Calculated properties

formula & space group & system & functional & remark & result \\
\hline
Ca5Pd2 & C2/c & (001) surface, 11.3 Å film & DFT (r2SCAN) & - & N(E) within ~0.2 eV of E$_{F}$ 0.593 states/eV per atom \\
trigonal Zn$_{2}$Al$_{3}$ intermetallic & P$\bar{3}$m1, no. 164 & - & DFT (LDA) & - & N(E) within ~0.2 eV of E$_{F}$ 0.371 states/eV per atom \\
tetragonal Ta$_{3}$Mo$_{5}$ intermetallic & I4mm, no. 107 & (100) surface, 6.7 Å slab & DFT-PBEsol & - & N(E) within ~0.2 eV of E$_{F}$ 0.989 states/eV per atom \\
tetragonal Ru$_{3}$CoNiAl$_{5}$ intermetallic & P4mm, no. 99 & (110) surface, 6.3 Å slab & hybrid DFT (HSE06) & - & N(E) within ~0.2 eV of E$_{F}$ 0.304 states/eV per atom \\
orthorhombic tantalum niobium carbide (TaNb$_{3}$C$_{2}$) & Pmn2$_{1}$, no. 31 & (100) surface, 9.2 Å slab & vdW-DF2 & - & N(E) within ~0.2 eV of E$_{F}$ 0.633 states/eV per atom \\
tetragonal potassium rhodium phosphide (KRh$_{2}$P$_{2}$) & I4/mmm, no. 139 & (100) surface, 3.9 Å slab & DFT (r2SCAN) & - & N(E) within ~0.2 eV of E$_{F}$ 0.814 states/eV per atom \\
Sr2Bi3 & Pnna & (001) surface, 6.6 Å film & HSEsol & - & N(E) within ~0.2 eV of E$_{F}$ 0.486 states/eV per atom \\
tetragonal titanium gallium carbide (Ti$_{3}$GaC) & P4/mbm, no. 127 & (100) surface, 8.7 Å slab & hybrid DFT (HSE06) & - & N(E) within ~0.2 eV of E$_{F}$ 0.541 states/eV per atom \\
cubic tungsten aluminum selenide (W$_{4}$AlSe$_{8}$) & F$\bar{4}$3m, no. 216 & (001) surface, 15.2 Å slab & MGGAC & - & N(E) within ~0.2 eV of E$_{F}$ 0.433 states/eV per atom \\
monoclinic manganese silver aluminum sulfide (Mn$_{2}$Ag$_{2}$AlS$_{6}$) & C2/m, no. 12 & (010) surface, 15.2 Å slab & hybrid DFT (HSE06) & - & N(E) within ~0.2 eV of E$_{F}$ 0.121 states/eV per atom; spin polarization near the Fermi level 100 %; maximum site-projected spin moment 3.675 μB \\
trigonal MgHf$_{2}$Ni$_{4}$Al intermetallic & P$\bar{3}$m1, no. 164 & (10$\bar{1}$0) surface, 7.1 Å slab & hybrid DFT (HSE06) & - & N(E) within ~0.2 eV of E$_{F}$ 0.367 states/eV per atom \\
orthorhombic Sc$_{3}$As$_{2}$Se & Immm, no. 71 & (010) surface, 10.8 Å slab & hybrid DFT (HSE06) & - & N(E) within ~0.2 eV of E$_{F}$ 0.227 states/eV per atom \\
Sc2SbTe & R-3m & (11-20) surface, 8.2 Å film & DFT (LDA) & - & N(E) within ~0.2 eV of E$_{F}$ 0.755 states/eV per atom \\
ZrNi3Zn2 & P-3m1 & (10-10) surface, 10.8 Å film & r2SCAN+rVV10 & - & N(E) within ~0.2 eV of E$_{F}$ 0.610 states/eV per atom \\
HfTiS2Se2 & P2/m & - & rev-vdW-DF2 & - & N(E) within ~0.2 eV of E$_{F}$ 0.153 states/eV per atom \\
nickel gold silicide (Ni$_{4}$Au$_{2}$Si$_{7}$) & - & slab model of the (001) surface, thickness ~8 Å, Pt replacing the outermost Ni atoms & DFT (LDA) & - & N(E) within ~0.2 eV of E$_{F}$ 0.387 states/eV per atom \\
AlSn$_{4}$ intermetallic & - & slab model of the (001) surface, ~13 Å thick & DFT (r2SCAN) & doubtful & N(E) within ~0.2 eV of E$_{F}$ 0.464 states/eV per atom \\
hexagonal scandium niobium boride (ScNb$_{2}$B$_{6}$) & P6/mmm, no. 191 & (10$\bar{1}$0) surface, 4.6 Å slab & DFT (LDA) & - & N(E) within ~0.2 eV of E$_{F}$ 0.510 states/eV per atom \\
hexagonal CoAl$_{3}$ intermetallic & P6$_{3}$/mmc, no. 194 & (0001) surface, 7.5 Å slab & DFT (r2SCAN) & - & N(E) within ~0.2 eV of E$_{F}$ 0.564 states/eV per atom \\
Ti2PBi & P63/mmc & (11-20) surface, 3.6 Å film & DFT (r2SCAN) & - & N(E) within ~0.2 eV of E$_{F}$ 0.684 states/eV per atom \\
V2Au3 & P4/nmm & (110) surface, 4.6 Å film & DFT-PBEsol & not the ground state; doubtful: the cells may be in different spin or electronic states, so their differences needn't come from the stated change & N(E) within ~0.2 eV of E$_{F}$ 1.109 states/eV per atom; spin polarization near the Fermi level 21.22 % \\
orthorhombic Ga & Cmcm, no. 63 & (010) surface, 12.0 Å slab & TM & - & N(E) within ~0.2 eV of E$_{F}$ 0.432 states/eV per atom \\
tetragonal ZrCr$_{2}$Al$_{4}$ intermetallic & I4/mmm, no. 139 & - & DFT-PBEsol & - & N(E) within ~0.2 eV of E$_{F}$ 0.787 states/eV per atom; G$_{VRH}$ 87.81 GPa; Young's modulus (Voigt–Reuss–Hill average) 219.7 GPa; c$_{11}$ 250.9 GPa; c$_{12}$ 131.3 GPa; c$_{13}$ 57.57 GPa \\
Nb$_{4}$SiBi$_{2}$ & - & slab model of the (100) surface, about 10 Å thick, orientation given in the ordered crystal's axes, with vanadium in place of the outermost niobium & hybrid DFT (HSE06) & - & N(E) within ~0.2 eV of E$_{F}$ 0.349 states/eV per atom; spin polarization near the Fermi level -36.22 %; maximum site-projected spin moment 1.722 μB \\
Pd7InSb2 & I4/mmm & (100) surface, 6.0 Å film & DFT-PBEsol & - & N(E) within ~0.2 eV of E$_{F}$ 0.417 states/eV per atom \\
Sr2Pd2Bi3 & C2/m & (100) surface, 15.9 Å film & r2SCAN+SOC & - & N(E) within ~0.2 eV of E$_{F}$ 0.384 states/eV per atom \\
hexagonal lanthanum gallium antimonide (La$_{6}$GaSb$_{2}$) & P$\bar{6}$2m, no. 189 & (10$\bar{1}$0) surface, 22.1 Å slab & r2SCAN+D3(BJ)-ATM+SOC & - & N(E) within ~0.2 eV of E$_{F}$ 1.282 states/eV per atom \\
tetragonal Ir$_{3}$RhAl$_{4}$ intermetallic & I4/mmm, no. 139 & (100) surface, 10.6 Å slab & optB88-vdW & doubtful & N(E) within ~0.2 eV of E$_{F}$ 0.327 states/eV per atom \\
NiCu2Si & I-4m2 & - & MS-B86bl & - & N(E) within ~0.2 eV of E$_{F}$ 0.409 states/eV per atom; ⟨v$_{F}$⟩ 7.146 10⁵ m/s \\
tetragonal BaRhPtIn$_{2}$ intermetallic & P4/nmm, no. 129 & (100) surface, 9.3 Å slab & HISS+SOC & - & N(E) within ~0.2 eV of E$_{F}$ 0.328 states/eV per atom \\
monoclinic Pt$_{7}$Ag$_{5}$ intermetallic & C2/m, no. 12 & (001) surface, 20.6 Å slab & DFT (r2SCAN) & - & N(E) within ~0.2 eV of E$_{F}$ 0.600 states/eV per atom \\
Ba2Au5Ga & I4mm & (100) surface, 13.0 Å film & hybrid DFT (HSE06) & doubtful: the cells may differ in a second way, such as a distortion that only some of them made, so their differences needn't come from the stated change & N(E) within ~0.2 eV of E$_{F}$ 0.367 states/eV per atom \\